Calculated properties

Formula; Space group; Case; Method; Remark; γ_surf [J m-2]
orthorhombic BaMo4P4; Cmmm, no. 65; (110) surface; DFT (PBE); -; 0.60
rhombohedral AcSBr; R-3m, no. 166; (0001) surface; r²SCAN+rVV10; -; 0.19
orthorhombic Ca3Au2Si2; Imm2, no. 44; (001) surface; DFT (r2SCAN); -; 0.57
orthorhombic Ca2NdMg4Ge4; Immm, no. 71; (001) surface; DFT (r2SCAN); -; 0.81
Pd3ThTe4; Pm-3n; (110) surface; r²SCAN+rVV10; -; 0.63
half-Heusler MgPdSb; F-43m; (331) surface; DFT (r2SCAN); -; 0.96
orthorhombic LaHfRh2; Cmcm, no. 63; (010) surface; r²SCAN+rVV10; -; 0.86
C15 Au2Pb; -; (111) surface; DFT (r2SCAN); -; 0.64
orthorhombic La2NiSb; Pnma, no. 62; (101) surface; r²SCAN+rVV10; -; 0.98
rutile GeO2; P4_2/mnm, no. 136; (100) surface; r²SCAN+rVV10; -; 1.46
La2RhSi; Amm2; (001) surface; DFT (r2SCAN); -; 0.68
hexagonal CaLaNi4; P6_3mc, no. 186; (10-10) surface, ISPIN = 1; DFT (r2SCAN); -; 0.99
trigonal Ba2ThP2; P-3m1, no. 164; (0001) surface; r²SCAN+rVV10; -; 0.35
spinel Y2CdSe4; -; (100) surface, terminated at a different atomic plane; r²SCAN+rVV10; may be polar; 0.76
rhombohedral Ba2SbH; R-3m, no. 166; (10-11) surface; r²SCAN+rVV10; perhaps lowered by a distortion; 0.41
hexagonal AcGaSi; P-6m2, no. 187; (11-22) surface; DFT (r2SCAN); -; 0.87
cubic CaPdBi; F-43m, no. 216; (100) surface; r²SCAN+rVV10; -; 0.94
cubic YAuTe; F-43m, no. 216; (110) surface; r²SCAN+rVV10; -; 0.54
rhombohedral ThNF; R-3m, no. 166; (0001) surface; r²SCAN+D4; -; 0.56
δ3-MoN; -; (10-11) surface; DFT (r2SCAN); -; 2.33
NiBi3; Pnma; (103) surface, no spin; r²SCAN+rVV10; -; 0.36
CaYbNi4; F-43m; (111) surface; r²SCAN+rVV10; -; 1.57
cubic CePa3; Pm-3m, no. 221; (111) surface; DFT (PBE); -; 1.45
Pr2MgNi2; P4/mbm; (110) surface, no spin; DFT (r2SCAN); -; 1.09